Computed values

Formula	Space group	Case	Functional	Remark	Result
amorphous oxide with a metal composition of In:Ga:Zn = 5:1:3	-	O atom (bonded to 3 In and 1 Zn; 3.32 Å from the defect) at interstitial H (charge +1; as a hydroxyl; nearest metals Zn at 2.2 Å, Ga at 2.5 Å, In at 2.7 Å, In at 2.7 Å and In at 2.7 Å)	r²SCAN	such values missed their lab check; a learned potential made the glass; the structure isn't a minimum in HSE06	¹⁷O quadrupolar coupling constant C_Q 1.99 MHz; quadrupolar asymmetry 0.71
gaseous SeOF	-	name: fluorooxoselenium	r2SCAN-D4//ωB97X-D3(BJ)	not checked against measurements	vertical ionization potential 10.02 eV; first adiabatic ionization energy 9.95 eV; vertical EA 1.29 eV; anion VDE 1.71 eV
the reactant complex of the gas-phase oxidative addition Rh(acac) + H2O → RhH(acac)(OH)	-	triplet; acac: acetylacetonate	ωB97X-D3(BJ)	-	total Hirshfeld charge of the reactant 1 fragment -0.12 e; excess of spin-up over spin-down electrons on the first reactant's atoms 1.98
interstitial O in amorphous In2O3	-	at a site where it rests at charge 0 as a peroxide ion, with O bonded to In at 2.23 Å, In at 2.31 Å, In at 2.49 Å, and O bonded to In at 2.16 Å, In at 2.43 Å	HSE	a learned potential made the glass; not checked against measurements, and a related check on crystals missed; a single hole may be bound too weakly; one site in one model	effective U of the defect -0.65 eV
α-cristobalite SiO₂(101) surface with a single-silanol density of 4.9 nm⁻²	-	reaction O-HfI3* + H2O → O-HfI2(OH)* + HI (co-reactant's ligand exchange; following O-H* + HfI4 → O-HfI3* + HI; the grafted Hf is bonded to one O and one OH of the surface), surface supercell of 1.63 nm²	ωB97M-V//r2SCAN+rVV10	r2SCAN+rVV10 missed its lab check on barriers	E_a (relative to the adsorbed state) 1.17 eV; ΔE_TS with reactants at infinite separation as reference 0.06 eV; E_a,rev (from an intermediate) 0.43 eV; energetic span of the reaction path, desorption included (largest rise from any state to a later one) 1.19 eV
a 2-atom Sb cluster on Ru(0001)	-	lowest form found, unreacted with the surface	r2SCAN+rVV10	this method missed its lab check	E_b/n relative to isolated adatoms (positive = attractive) 0.02 eV; single-atom removal energy, referenced to an isolated adatom on the surface 0.04 eV; per-atom atomization energy of the supported cluster, to free atoms and the bare surface 4.73 eV
amorphous InGaZnO₄ (a-InGaZnO₄)	-	O atom (bonded to 1 In and 2 Ga; 2.17 Å from the defect) at interstitial H (charge -1; as a hydroxyl; nearest metals Ga at 2.2 Å, Zn at 2.4 Å, Ga at 2.4 Å, In at 2.9 Å and Ga at 3.0 Å)	LAK on r2SCAN geometries	such values missed their lab check; a learned potential made the glass; metals trap two of the electrons, and in HSE06 such forms are almost never as stable as charge +1; includes a lasting rearrangement of the glass	¹⁷O quadrupolar coupling constant C_Q 5.72 MHz
fluorinated wurtzite ZnO(10-10), with 11.9 F per nm²	-	surface Zn atom (bonded to 3 F and O; 1.4 Å below the surface's top heavy atom; one of 4 alike)	PBEsol ΔSCF on r2SCAN+rVV10 geometries	its lab check passed, but had no case like this; the surface is metastable, as it has a lower form	binding energy offset of the zinc 2p3/2 photoemission peak from the substrate's own peak 0.74 eV
added Ga atom in a-SiO₂	-	net charge +1, mean of the cells	HSE06 on r2SCAN geometries	the same calculation in r2SCAN missed its lab check; a learned potential made the glass	activation barrier for moving 10 Å from the ground-state site 0.56 eV
wz-AlN with a cation-site La concentration of 33.3%	-	no applied stress, one SQS realization with cell contents Al₃₂La₁₆N₄₈, uniformly poled (one domain)	HSE	the same calculation in r2SCAN+rVV10 missed its lab check	piezo coefficient d33 9.9 pm/V; piezo coefficient d31 -5.9 pm/V; piezo coefficient d15 -17.0 pm/V; d33,f with in-plane substrate clamping, along c 4.76 pm/V
*CH₃F → *CH₃ + *F on the N/Ti-terminated TiN(100) facet	-	-	rev-vdW-DF2	not checked against measurements	ΔE of reaction with adsorbates at infinite separation -1.72 eV
beta-Ga₂O₃	C2/m	H-Ge pair (Hᵢ–Ge_Ga), charge-state-specific ground-state geometry	HSE	the pair may not be bound; not checked against measurements	relaxation volume (charge state +2, electron reservoir at the VBM) 2.0 Å^3; Ω_rel for q = +2 with E_F at the conduction-band minimum 16.8 Å^3; linear strain dependence of the formation energy under in-plane biaxial tension on (001), defect charge +2, Fermi level pinned at the valence band edge -46 meV/%; strain derivative of the defect formation energy under uniaxial tension along [100], charge state +2, Fermi level at the VBM -19 meV/%
AlBr3 adsorbed on hydroxylated α-Al2O3(0001), with 15.3 bridging OH per nm²	-	coverage 0.73 per nm², intact	r2SCAN+rVV10	-	E_def(surface) 1.70 eV; adsorbate deformation energy 2.63 eV; adsorbate-surface interaction energy relative to the deformed fragments -7.31 eV; nonlocal correlation contribution to the adsorption energy (dispersion) -0.49 eV; ZPE change on adsorption 0.02 eV; top harmonic vibrational wavenumber of the adsorbate 478 cm-1
nitrided GeO₂/Ge(001)	-	N atom (bonded to 1 H at 1.01 Å and 2 Ge at 1.79 to 1.80 Å; 2.4 Å into the amorphous GeO2 from the interface) in a stack	PBEsol ΔSCF on HSE06 geometries	atoms' shifts narrowly missed their lab check; one small model of the interface	N 1s core-electron binding energy (CEBE) from the Ge VBM, anchored to one measured line 398.24 eV
isolated Rh adatom at an Ru-alloyed B-type step edge on Rh(111) (Ru in alternate edge sites)	-	-	transition-state theory on PBEsol	the same calculation in r2SCAN+rVV10 missed its lab check on barriers; the added element's arrangement is assumed	hopping rate per path along the step edge, at its foot, at 25 °C 0.047 s⁻¹; hopping rate per path along the step edge, at its foot, at 100 °C 25 s⁻¹; hopping rate per path along the step edge, at its foot, at 250 °C 32000 s⁻¹; hopping rate per path along the step edge, at its foot, at 400 °C 1.7e+06 s⁻¹
H-terminated Si(100)-(2×1) (one H per dimer atom) vs. a-SiO₂ (4.1 OH/nm²)	-	initial uptake of SnCl4 with no inhibitor, precursor partial pressure 10 Pa	transition-state theory on HSE06-D3(BJ)//r2SCAN+rVV10 (no better than guessing on published processes)	r2SCAN+rVV10 missed its lab check on sticking probabilities; first steps on ideal surfaces, not a film's selectivity; one patch of a glass that a learned potential made; the limits are for a further step that takes 1 s or no time; the slab has a lower form; this approach missed its lab check on selectivity; uptake on H-terminated Si may be too low; uptake on SiO2 may be too low	lower bound on log10 of the ratio of the uptake rate on H-terminated Si to that on SiO₂ at 250 °C -6.9; lower bound on log10 of the ratio of the uptake rate on H-terminated Si to that on SiO₂ at 400 °C -5.2; lower bound on log10 of the ratio of the uptake rate on H-terminated Si to that on SiO₂ at 550 °C -5.6; upper limit at 250 °C of log10(uptake rate on H-terminated Si / uptake rate on SiO₂) -4.4; upper limit at 400 °C of log10(uptake rate on H-terminated Si / uptake rate on SiO₂) -3.3; upper limit at 550 °C of log10(uptake rate on H-terminated Si / uptake rate on SiO₂) -2.5
CHFI → CFI + H (gas phase)	-	-	PBE0-D3(BJ)//ωB97X-D3(BJ)	not checked against measurements	bond dissociation energy D_0 3.47 eV
CsCl-type CaHg	Pm-3m	-	r2SCAN + Boltzmann transport with electron-phonon scattering	this method missed its lab check on Hall coefficients for a constant mean free path; may not be converged	295 K ordinary Hall coeff. (low field, − for electrons, + for holes) 0.069 ×10⁻¹⁰ m³/C; phonon-limited Hall mobility μ_H at 295 K 0.66 cm²/Vs
bare RuAl (110) substrate	-	surface Al atom (bonded to 6 Ru and 2 Al, and to O of the adsorbate; level with the adsorbate-free surface's top heavy atom) beside reacted SOCl2 (split into OS (on Al and Ru) and 2 × Cl (on Al and Ru)), adsorbed at an areal density of 1.00/nm²	PBEsol ΔSCF on r2SCAN+rVV10 geometries	its lab check passed, but had no case like this; its calibration, in a metal, may not carry over; other products may be lower	aluminum 2p3/2 electron binding energy below the Fermi level after calibration against a single experimental peak 72.29 eV
aqueous conversion of [InCl(H2O)5]²⁺ (octahedral, singlet) to [InCl(H2O)6]²⁺ (pentagonal bipyramidal, singlet)	-	reaction balanced with liquid water	r2SCAN-D4/SMD//B3LYP-D4 with no outer waters	not checked against measurements	standard-state Gibbs free energy change (25 °C) 14.6 kJ mol⁻¹
gaseous Nb(NtBu)F2	-	name: (tert-butylimido)difluoroniobium	B2GP-PLYP-D3(BJ)//ωB97X-D3(BJ)	not checked against measurements	vertical ionization potential 7.94 eV; first adiabatic ionization energy 7.51 eV; vertical EA 1.11 eV; AEA 1.21 eV; anion VDE 1.25 eV
loss of NH₂ from GaH₂(NH₂) to give GaH₂ in the gas phase	-	-	CCSD(T)//ωB97X-D3(BJ)	not checked against measurements	bond dissociation energy D_0 4.04 eV
the reaction Ir(CH2CHCHCH2)Cp(g) + 47/2 O3(g) → Ir(s) + 9 CO2(g) + 47/2 O2(g) + 11/2 H2O(g)	-	-	r2SCAN+rVV10//rev-vdW-DF2	this method missed its lab check, putting depositions too far uphill	reaction energy (electronic) -92.52 eV; reaction free energy at 200 °C with each gas at 1 bar -101.37 eV; reaction free energy at 300 °C with each gas at 1 bar -103.32 eV; reaction free energy at 400 °C with each gas at 1 bar -105.21 eV
the gas-phase dissociative electron attachment e⁻ + Al(MeCp)Me2 → AlMe2⁻ + MeCp	-	-	PBE0-D3(BJ)//ωB97X-D3(BJ)	not checked against measurements	E_th (thermochemical, 0 K) 2.48 eV